First-principles data

tungsten oxytetrafluoride (space group I4), Fᵢ defect / r²SCAN+rVV10 with HSE06 band edges / unpaired-electron count n_unp at a net charge of +2 1 / unpaired-electron count n_unp at a net charge of +1 0.00 / unpaired-electron count n_unp at a net charge of 0 1 / unpaired-electron count n_unp at a net charge of -1 0.00
Zr2Pt2GaBi (space group I-42d), Bi vacancy / DD-RSH-CAM / charge-state transition level (+/0) referenced to the VBM 0.46 eV / charge-state transition level (+/0) under the CBM 0.60 eV / charge-state transition level (0/-) referenced to the VBM 0.65 eV / charge-state transition level (0/-) under the CBM 0.41 eV / charge-state transition level (-/2-) referenced to the VBM 0.81 eV / charge-state transition level (-/2-) under the CBM 0.24 eV
PtBa₆As₂ (space group C2/m) / r²SCAN+rVV10 / out-of-plane distance between a layer's outermost nuclei 3.59 Å / interlayer spacing in the crystal 7.86 Å / distance of closest approach between atoms of different layers 5.14 Å
zinc oxide, diffusion of interstitial C, wurtzite, net charge +4 / CCSD(T) embedded in RPA+ (remark: this method missed its lab check) / migration energy within the (0 0 1) plane 1.52 eV
IrY₃O₆ (space group R3̄), v_Ir defect, site at 0 0 0, multiplicity 3, Wyckoff letter a / r²SCAN with HSE06 band edges (remark: further charges may be stable) / charge-state transition level (2-/3-) referenced to the VBM 1.51 eV / charge-state transition level (2-/3-) under the CBM 2.34 eV
Heusler VFe₂Si, (100) surface, half a layer of VSi termination above 2 Fe / r²SCAN / azimuthally averaged tensile surface stress 4.1 N/m
Ba2TiS4 (space group Pnma), (100) surface, ending in Ba over 2 S, S, Ti and BaS, from the bulk band edges / r²SCAN+rVV10 / E_vac − E_VBM 5.45 eV
ScAgSe₂ (space group P3̄m1), Hᵢ defect, in the growth regime where the defect forms most readily / r²SCAN with HSE06 band edges / formation energy ΔEf with the Fermi level at the center of the bandgap 2.00 eV
ordered Mg₀.₅Zn₀.₅S (space group Pmc2₁), Li_Zn defect / r²SCAN with HSE06 band edges / charge-state transition level (0/-) referenced to the VBM 0.78 eV / charge-state transition level (0/-) under the CBM 3.10 eV
aluminum selenide (space group Cc), Ti_Al defect, Wyckoff 4a (0.03, 0.25, 0.5), at the chemical potential limit that most favors the defect / r²SCAN+rVV10 with HSE06 band edges / formation energy at the VBM for charge state +1 0.10 eV / formation energy at the VBM for charge state 0 1.18 eV / formation energy at the VBM for charge state -1 3.35 eV / formation energy at the VBM for charge state -2 6.37 eV / formation energy at the VBM for charge state -3 9.60 eV
NpSe₂Br₂ (space group C2/m) / r²SCAN+rVV10 / area-normalized exfoliation energy 13.7 meV/Å² / energy of exfoliation 65 meV/atom / ionization potential of the 2D sheet 6.22 eV
silica, diffusion of interstitial C, α-quartz, net charge 0 / CCSD(T) embedded in RPA+ (remark: The r2SCAN search in 72 sites also met a path whose top is at only about 2.5 eV; The lowest form's or the saddle's largest moves, in the smaller cell and then in HSE06, add up to over 0.8 Å, so HSE06's value is less sure; In earlier runs, with structures that HSE06 relaxed itself, its barrier was 3.09 eV, so r2SCAN's may not suit this or the later methods; this method missed its lab check) / barrier to long-range migration in 3D 3.35 eV
chalcopyrite silver gallium selenide / r²SCAN+rVV10 with HSE06 band edges / p-type limit of EF − EV -0.25 eV / n-type pinning energy below the conduction band minimum 0.42 eV
ordered Hf₀.₈₇₅Zr₀.₁₂₅O₂ (space group P1̄), v_Hf defect, on the 2i (0.33, 0.09, 0.97) site / r²SCAN with HSE06 band edges / 300 K emission peak width (FWHM) for capture of a CBM electron by the -3 charge state 0.76 eV
Sn(O₀.₇₅S₀.₂₅)₂ (space group P4₂/mnm), randomly mixed alloy / r²SCAN (remark: The cell didn't keep the structure that is given, since its atoms moved up to 1.2 Å from their sites, so its values are those of a distorted form) / E_form -1.30 eV atom⁻¹
MgPSeS2 (space group C2/m), self-trapped electron / r²SCAN+rVV10 / polaron stabilization energy 0.42 eV / energy level below the conduction band minimum 1.38 eV / structural distortion energy ΔE_dist 0.96 eV / activation energy for hopping 0.42 eV